DFT results

Formula, Symmetry, System, Theory, Result
MgTi2N3, "Immm, #71", spin-orbit: if heavy, r²SCAN, "resistivity at 300 K of a square wire 8 nm wide in r2SCAN, with any correction for spin-orbit coupling 33.1 μΩ cm"
Cu3Si2, "R-3m, #166", -, "r2SCAN, with independent particles", film's extinction coefficient k at 193 nm 2.38; film's refractive index n at 193 nm 1.27; thickness for an optical density of 3 at 193 nm 46 nm
BiBO3 (bismuth orthoborate), "R-3c, #167", -, HSE06, formation energy -1.84 eV per atom
Lu2MgO4, Fd-3m, temperature: 300, "Boltzmann equation in PET-OMat, on a structure that the potential relaxed and DFT didn't", share of the lattice thermal conductivity that is tunnelling between modes at 300 K by the Boltzmann equation in a learned potential 4.05 %; share of the heat-carrying phonons' scattering that is by four-phonon collisions at 300 K by the Boltzmann equation in a learned potential 3.4 %; free path beyond which half of the heat is carried at 300 K by the Boltzmann equation in a learned potential 114.5 nm; lattice thermal conductivity along a at 300 K by the Boltzmann equation in a learned potential 12.47 W/(m K); lattice thermal conductivity along b at 300 K by the Boltzmann equation in a learned potential 12.47 W/(m K); lattice thermal conductivity along c at 300 K by the Boltzmann equation in a learned potential 12.47 W/(m K)
famatinite Cu3SbS4, "I-42m, #121", -, r²SCAN, bulk modulus 77 GPa
BaCr2P2, "I4/mmm, #139", "double counting: fixed, bands: r2scan, kelvin: 600", r2SCAN+DMFT at 600 K with a fixed double counting, resistivity's change with a tenth of the assumed scattering rate 4 %; paramagnet's power factor at 600 K by DMFT 0.0 μW/(cm K²); paramagnet's electronic thermal conductivity at 600 K by DMFT 4.6 W/(m K)
KNaGa2Bi2Sb6, "Pmn21, #31", temperature: 300, Boltzmann equation in r2SCAN+rVV10, "mean lattice thermal conductivity at 300 K by the Boltzmann equation in r2SCAN 0.91 W/(m K); lattice thermal conductivity in its worst direction at 300 K by the Boltzmann equation in r2SCAN 0.41 W/(m K); ratio of the best direction's lattice thermal conductivity to the worst's at 300 K by the Boltzmann equation in r2SCAN 4.52; mean width of the phonons, as a share of their frequency, at 300 K by the Boltzmann equation in r2SCAN 3.00 %; share of the lattice thermal conductivity that is tunnelling between modes at 300 K by the Boltzmann equation in r2SCAN 9.11 %"
Bi3SbAs2, Cm, -, r²SCAN, volume 30.8 Å³ per atom
Pb2Ru2O7, "Ima2, #46", -, r²SCAN, bulk modulus 127 GPa
HfTaN3, R-3, -, HSE06+D3, net magnetic moment 0.00 μB per atom
Bi2SeS2, "Pnma, #62", (100) facet, r2SCAN+rVV10, surface energy 0.29 J/m²
Hf2ZnGe2As2, "P-4m2, #115", -, r²SCAN, shear modulus 71 GPa; Young's modulus 174 GPa
Mg2TiO4 (magnesium orthotitanate), "Fd-3m, #227", temperature: 300, "Boltzmann equation in PET-MAD, on a structure that the potential relaxed and DFT didn't", share of the lattice thermal conductivity that is tunnelling between modes at 300 K by the Boltzmann equation in a learned potential 2.70 %; share of the heat-carrying phonons' scattering that is by four-phonon collisions at 300 K by the Boltzmann equation in a learned potential 3.1 %; free path beyond which half of the heat is carried at 300 K by the Boltzmann equation in a learned potential 59.0 nm; lattice thermal conductivity along a at 300 K by the Boltzmann equation in a learned potential 27.78 W/(m K); lattice thermal conductivity along b at 300 K by the Boltzmann equation in a learned potential 27.78 W/(m K); lattice thermal conductivity along c at 300 K by the Boltzmann equation in a learned potential 27.78 W/(m K)
GdMnNi2Cu2, "Imm2, #44", (101) facet, r²SCAN, surface energy 1.56 J/m²
Cs4K3GaAs2, "C2/m, #12", "wavelength: 555, thickness: 200", "r2SCAN, for the best-conducting or the mean polarisation", energy of the lowest plasmon for the best-conducting or the mean polarisation 1.70 eV
GaGe2Bi, "I-42d, #122", -, r2SCAN+rVV10, density 6.49 g/cm³; energy above competing phases 108 meV/atom; cohesive energy 3.32 eV/atom; states at Fermi level 0.07 per eV per atom